Task: estimate the r2SCAN+rVV10 result for the reaction H* + H* → H2(g) (recombinative desorption) at neighbouring atoms of two dimers in one row (Si-H and Si-H) on hydrogen-passivated silicon (001) 2×1 surface with one buried Sn atom just under the reaction site (slab model with a 2.36 nm² lateral cell).
Answer: transition-state interatomic distance of the H–H bond made in the reaction 0.77 Å, transition-state interatomic distance of the Si–H bond broken in the reaction, smaller of two values 2.49 Å, R(Si-H) in the transition-state geometry, longer of the two bonds broken 2.53 Å and lower bound on the TS imaginary frequency 205 cm^-1